First-principles data

VW3Ge2Si6 (space group C2/m)
functional: GGA-PBEsol
remark: without LO-TO splitting
ω_max(Γ): 411 cm-1

ordered W0.75Mo0.25Si2 (space group #71)
functional: PET-MAD-S 1.6 (machine-learned potential)
remark: without LO-TO splitting
ω_max(Γ): 446 cm-1

In2GaAl2As5 (space group #8)
functional: GGA-PBEsol
remark: without LO-TO splitting
ω_max(Γ): 350 cm-1

ordered In0.5Ga0.5Se (space group #164)
functional: PBE+D3(BJ)
remark: without LO-TO splitting
ω_max(Γ): 264 cm-1

SnSi2Ge3 (space group #44)
functional: SevenNet-l3i5 (machine-learned potential)
remark: without LO-TO splitting
ω_max(Γ): 343 cm-1

MgHgZnTe3 (space group #156)
functional: GGA-PBEsol
remark: without LO-TO splitting
ω_max(Γ): 265 cm-1

HgZn2SeTe2 (space group #44)
functional: Stillinger-Weber (force field)
remark: without LO-TO splitting
ω_max(Γ): 301 cm-1

W2MoSi6 (space group #21)
functional: SevenNet-l3i5 (machine-learned potential)
remark: without LO-TO splitting
ω_max(Γ): 350 cm-1